Computed values

bare non-crystalline Al2O3, surface O atom (bonded to Al, and to C of the adsorbate; 0.6 Å above the adsorbate-free surface's top heavy atom) beside reacted CF2 (split into CF (on Al and O) and F (on Al)), 0.90 nm⁻² coverage by r2SCAN ΔSCF on r2SCAN+rVV10 geometries (remark: its lab check passed, but had no case like this; one small patch, and a learned potential made the glass; other products may be lower) => initial-state contribution to the O 1s core-level shift relative to the substrate peak 2.08 eV
amorphous SiO2 with 4.1 OH per nm², O atom (in a molecule with no bond to the surface; bonded to C; one of 6 alike) of intact adsorbed dicobalt hexacarbonyl tert-butylacetylene, coverage 0.69 per nm² by r2SCAN ΔSCF on r2SCAN+rVV10 geometries (remark: not checked against measurements; one small patch, and a learned potential made the glass; the surface is metastable, as it has a lower form) => initial-state part of the O 1s shift (relative to O bonded to C in gaseous CCTBA) 0.00 eV
OH/H-terminated Si(100)-(2×1) (one of each per dimer, all OH on the same side of the dimer row), O atom (in a molecule with no bond to the surface; bonded to C; accepting 2 H bonds from O) of intact adsorbed benzaldehyde, 0.85 nm⁻² coverage by r2SCAN ΔSCF on r2SCAN+rVV10 geometries (remark: not checked against measurements; the surface is metastable, as it has a lower form; at best metastable, as a reacted form is lower) => initial-state part of the O 1s shift (relative to O bonded to C in gaseous benzaldehyde) 1.33 eV
hydroxylated m-HfO2(-111) with 2.3 terminal OH, 2.3 bridging OH and 2.3 H2O per nm², O atom (bonded to Ru, and to Hf of the surface) of intact adsorbed RuO4, 0.76 nm⁻² coverage by r2SCAN ΔSCF on r2SCAN+rVV10 geometries (remark: not checked against measurements; a bond of the surface opens) => initial-state component of the O 1s binding energy shift with respect to O bound to Ru in gaseous RuO4 -1.98 eV